Calculated properties

crystal & space group & case & theory & remark & result \\
\hline
monoclinic CsSnF$_2$Br & Cm & (010)-oriented surface, t$_{film}$ = 3.6 Å & HSE12s & doubtful: it includes the strain energy of another functional's geometry & surface energy 0.10 J/m² \\
Sn2Ge7Si7 & Pm & - & HSE06 hybrid DFT & - & computed widest gap near the Fermi level 0.481 eV; computed gap between filled and empty levels 0.481 eV \\
monoclinic CuP$_2$ & P2$_1$/c & neutral Cu on the P site (5-fold site), 24-atom simulation cell & DFT (PBEsol) & - & mean outward shift of the defect site's first shell of neighbours 0.126 Å; largest shift of a host atom 0.376 Å \\
CaRhSn2 & - & (001) film, about 15 Å thick & DFT (PBEsol) & doubtful & density of states within about 0.2 eV of the Fermi level 0.451 states/eV per atom \\
Nb2AlC MAX phase & P63/mmc & Sn substituting for Al, 25% Sn & AM05+SOC & - & density of states within about 0.4 eV of the Fermi level 0.424 states/eV per atom \\
L12 TaRh$_3$ & - & Ta-site Fe, 1 out of 8 & r2SCAN meta-GGA & - & density of states within about 0.4 eV of the Fermi level 0.619 states/eV per atom; spin polarisation near the Fermi level 4.60 %; net spin moment of the cell 4.323 μB; largest spin moment on one atom 3.562 μB \\
orthorhombic TiTaW$_2$ & Imm2 & (010)-oriented surface, t$_{film}$ = 4.5 Å & r2SCAN+rVV10 & doubtful: it includes the strain energy of another functional's geometry & surface energy 3.08 J/m² \\
tetragonal ScTi$_2$Al$_4$ & I4/mmm & Ti-site W, 1 out of 8 & PET-MAD-S 1.6 (machine-learned potential) & - & substitution energy 0.40 eV \\
Cu$_2$Sb$_2$Se$_5$ & - & neutral Sb vacancy in a sheet, 36-atom supercell, elemental reference states & r2SCAN+SOC & doubtful: it includes the strain energy of another functional's geometry & formation energy 1.09 eV \\
tetragonal Mn$_2$Hg$_5$ & P4/mbm & (100)-oriented surface, t$_{film}$ = 14.6 Å & HSE06 hybrid DFT & - & computed band gap 0.00 eV \\
orthorhombic SnGeTe$_3$ & Ima2 & (010)-oriented surface, t$_{film}$ = 6.3 Å & DFT-LDA & - & work function 5.08 eV \\
trigonal Mg$_3$Nb$_6$O$_{11}$ & P$\bar{3}$m1 & Nb-site Re, 1 out of 12 & r2SCAN meta-GGA & - & lattice constant a 6.037 Å; lattice constant c 7.443 Å; mean distance from the doped site to its 5 nearest neighbours 2.119 Å; change in volume per atom -0.767 % \\
cubic Cs$_3$SO$_4$F & P$\bar{4}$3m & F-site Cl, 1 out of 4 & HSE06 hybrid DFT & - & computed widest gap near the Fermi level 6.045 eV; computed gap between filled and empty levels 6.045 eV \\
tetragonal MgY$_2$ScC & P4/mmm & Sc-site Cd, 1 out of 6 & DFT (PBEsol) & - & density of states within about 0.4 eV of the Fermi level 0.852 states/eV per atom \\
TiRh7 & Fm-3m & - & r2SCAN meta-GGA & - & lattice constant a 7.618 Å \\
tetragonal CoNi$_2$Cu & I4/mmm & (100)-oriented surface, t$_{film}$ = 7.0 Å & r2SCAN meta-GGA & - & surface energy 2.14 J/m² \\